We ran HSE06 with spin-orbit coupling on Ba₃PbS (space group Pm3̄m) and found that its band gap by HSE06 with spin-orbit coupling is 0.00 eV and its inversion energy by HSE06 (negative if inverted) is -0.49 eV.

When CaC2-type lutetium dicarbide is calculated with r2SCAN+rVV10, from the Fermi surface, the mean plasma frequency is 7.40 eV.

When Y₃PS₃ (space group Pm3̄m) is calculated with G0W0 from r2SCAN, the least direct gap by G0W0 from r2SCAN is 1.51 eV and the excess of the least direct gap over the band gap by G0W0 from r2SCAN is 0.12 eV.

When Mg2Ir5SiB2 (space group P4/mbm) is calculated with DFT (r2SCAN), the bulk modulus is 259 GPa.

When CsVF6 (space group R-3) is calculated with hybrid DFT (HSE06), the theoretical band gap is 5.18 eV.

We ran hybrid DFT (HSE06) on beta-TeI (space group C2/m) and found that its theoretical least direct gap is 1.49 eV. Measurements on TeI (α, P-1) find an optical gap of 1.0 eV (powder, diffuse reflectance).

We ran r2SCAN+rVV10 on Na₂SiO₃ (sodium metasilicate) (space group Cc) and found that its formation energy is -2.53 eV per atom. As measured, Na2SiO3 (Cmc21) has a formation enthalpy of -1518 kJ/mol, or -2.6222 eV/atom (298 K).

We ran DFT-PBEsol on LiSnAsTe (space group Pmn2₁) and found that its density is 4.74 g/cm³.

When LaAu₃In₄ (space group P4/mmm) is calculated with DFT (r2SCAN), the highest vibration at Γ, without the longitudinal shift is 157 cm⁻¹, the lowest optical vibration is 31 cm⁻¹ and the frequency of La in step with its own copies is 64 cm⁻¹.

When CsRbAu (space group Cmcm) is calculated with r2SCAN, for the best-conducting or the mean polarisation, the energy of the lowest plasmon for the best-conducting or the mean polarisation is 1.60 eV.

When OsSbP (space group P2₁/c) is calculated with DFT (r2SCAN), the net magnetic moment is 0.00 μB per atom.

We ran DFT (r2SCAN) on LiZnGa (space group P6₃/mmc) and found that its volume is 15.5 Å³ per atom.

We ran r2SCAN+rVV10 on Cs₂MgI₂Cl₂ (space group I4/mmm) and found that its formation energy is -1.97 eV per atom.

We ran DFT (r2SCAN) on Sn₂Re₆Se₁₁ (space group R3̄c) and found that its net magnetic moment is 0.00 μB per atom.

We ran hybrid DFT (HSE06) on Li₄TcO₅ (space group I4/m) and found that its largest atomic moment is 0.61 μB, its magnetisation is 0.03 T and its lead of parallel spins over the best other order is -20 meV per magnetic atom.

When YTeCl (space group Pmmn) is calculated with HSE06+D3, the formation energy is -2.04 eV per atom.

We ran r2SCAN+rVV10 on Sr₂InN (space group Cmcm) and found that its highest plasma frequency of any direction is 3.58 eV and its difference between the highest and the lowest plasma frequency is 2.77 eV.

When LiGaGe (space group P6₃mc) is calculated with r2SCAN+rVV10, the density is 4.90 g/cm³, the energy above competing phases is 5 meV/atom and the cohesive energy is 3.22 eV/atom. Measurements on it find a density of 4.84 g/cm³ (hexagonal, from lattice constants).

When LaYS3 (space group Pnma) is calculated with DFT (r2SCAN), the net magnetic moment is 0.00 μB per atom.

When CaAuGe (space group P6₃/mmc) is calculated with DFT (r2SCAN), the net magnetic moment is 0.16 μB per atom.

We ran r2SCAN+D4 on α-MoO3 (space group Pnma) and found that its hole mass in the lightest direction is 0.91 mₑ, its hole mass in the heaviest direction is 15.13 mₑ, its holes' distance to the next band at their edge is 0.00 eV and its mean hole mass within the layers is 1.21 mₑ.

When Sc₂RhBr₂ (space group P3̄m1) is calculated with r2SCAN+rVV10, for the best-conducting or the mean polarisation, the energy of the lowest plasmon for the best-conducting or the mean polarisation is 16.93 eV.

We ran DFT (r2SCAN) on PtBeZn (space group P4/nmm) and found that its density is 12.07 g/cm³, its cohesive energy is 4.15 eV/atom and its states at Fermi level is 0.35 per eV per atom.

When TiTe (titanium monotelluride) (space group P6̄m2) is calculated with DFT (r2SCAN), the density is 6.86 g/cm³, the cohesive energy is 4.19 eV/atom and the states at Fermi level is 0.248 per eV per atom.

We ran DFT (r2SCAN) on NaPdPS₄ (space group I4/mcm) and found that its static dielectric constant is 8.1.

We ran hybrid DFT (HSE06) on NaMgN (space group P4/nmm) and found that its theoretical least direct gap is 1.78 eV.

We ran DFT (r2SCAN) on SrRh₂B₂ (space group Fddd) and found that its density is 6.94 g/cm³, its energy above competing phases is -38 meV/atom, its cohesive energy is 5.66 eV/atom and its states at Fermi level is 0.18 per eV per atom.

When BaCdAsF (space group P4/nmm) is calculated with r2SCAN+rVV10, the formation energy is -2.12 eV per atom.

When ThMgTl (space group P6̄2m) is calculated with DFT (r2SCAN), the density is 9.32 g/cm³, the energy above competing phases is 9 meV/atom, the cohesive energy is 3.45 eV/atom and the states at Fermi level is 0.49 per eV per atom.

We ran PBEsol with the coupling to phonons on NaIn₂Sn (space group P4/mmm) and found that its Sommerfeld coefficient γ is 6.09 mJ/(mol K²).

We ran r2SCAN+rVV10 on TlICl (space group P4/nmm) and found that its theoretical band gap is 1.23 eV.

We ran DFT (r2SCAN) on Sn₂SiSe₄ (space group Pc) and found that its mean electron effective mass is 0.93 electron masses.